Calculated properties

otherwise H-passivated Si(001)-(2×1) surface, band of the Si-B stretch of BH2 bonded to Ge and Si (mixed with the skeletal bend at Ge bonded to B and two Si; motion of the slab's own bonds; one mode per cell) at the reacting site after the step BH3(g) → BH2* + H* (at the two atoms of one dimer (bare Si and bare Ge)), 2.4 nm² supercell; PBEsol (remark: not checked against measurements; the product may have lower forms; rough, from few k-points); per-cell infrared absorption intensity summed over x and y in the surface plane: 3.5 km/mol
rhombohedral Rh<sub>3</sub>Pb<sub>2</sub>Se<sub>2</sub> (space group R-3m), crystal structure from r2SCAN; HSE06; average Fermi velocity: 4.74 ×10⁵ m/s
a shorted capacitor of polar (Pca21) HfO2 (001) between Ti-ended TiN(111) electrodes, 6 cation planes thick, rock-salt TiN strained to fit the film, abrupt single-domain model, polarization counted from cubic fluorite; RPBE on r2SCAN+rVV10 geometries (remark: not checked against measurements; the film is so thin that its interfaces distort its middle); out-of-plane E-field in the film (negative if depolarizing): 0.7 MV/cm
isolated system of one neutral lithium atom and one neutral lutetium atom, lowest electronic state identified; scalar-relativistic r2SCAN; highest occupied molecular orbital energy at a separation of 0.125 Å: -3.96 eV; highest occupied molecular orbital energy at a separation of 0.15 Å: -4.73 eV; highest occupied molecular orbital energy at a separation of 0.2 Å: -4.29 eV; highest occupied molecular orbital energy at a separation of 0.25 Å: -4.02 eV; highest occupied molecular orbital energy at a separation of 0.3 Å: -3.76 eV; highest occupied molecular orbital energy at a separation of 0.35 Å: -3.45 eV
amorphous In-Zn-O with In:Zn = 1:5, O atom (bonded to 1 In and 3 Zn; 2.47 Å from the defect) at interstitial H (charge +1; as a hydroxyl; nearest metals Zn at 2.4 Å, Zn at 2.5 Å, Zn at 2.5 Å, Zn at 2.6 Å and Zn at 2.7 Å); r2SCAN (remark: not checked against measurements; a learned potential made the glass; includes a lasting rearrangement of the glass; without the cell's charged background, about 0.2 eV higher per unit of positive charge; with the core hole its sign may differ); initial-state chemical shift of the O 1s binding energy from its mean in the defect-free film: 0.35 eV; ΔE<sub>B</sub>(O 1s, initial state) with respect to the same site in the defect-free cell: 0.03 eV
Ti in place of one Mo atom 0.6 Å below the Si-terminated Mo3Si(110) surface; r2SCAN+rVV10 on rescaled rev-vdW-DF2 geometries (remark: the same calculation in rev-vdW-DF2 missed its lab check on pure metals); reaction energy ΔE for host + Ti(s) → Ti-substituted host + Mo(s): -1.16 eV; E<sub>seg</sub> (vs. equivalent site 4.1 Å deep, negative when this site is preferred): -0.30 eV
a-SiO<sub>2</sub> (4.1 OH/nm²), reaction Ru(PhEt)(Et-chd) → Ru(PhEt)* + Et-chd (with further changes of bonds; Ru(PhEt)(Et-chd) = (1-ethyl-1,4-cyclohexadiene)(ethylbenzene)ruthenium), 1.45 nm² surface unit cell; optB88-vdW//r2SCAN+rVV10 (remark: r2SCAN+rVV10 missed its lab check on barriers; a higher saddle may lie on the way; a lower path may exist; one patch of a glass that a learned potential made; other bonds change too; the adsorbed and transition states count from slightly different forms of the surface; the products lie above the transition state; the slab has a lower form); reaction barrier from the adsorbed state: 1.52 eV
aqueous half-reaction [Mn(NH3)2(H2O)4]³⁺ + e⁻ ⇌ [Mn(NH3)2(H2O)4]²⁺; ωB97M-V/C-PCM//B3LYP-D4 with no outer waters and a literature proton hydration energy (remark: the same calculation in ωB97M-V/SMD missed its lab check); standard reduction potential E° versus the standard hydrogen electrode: 2.41 V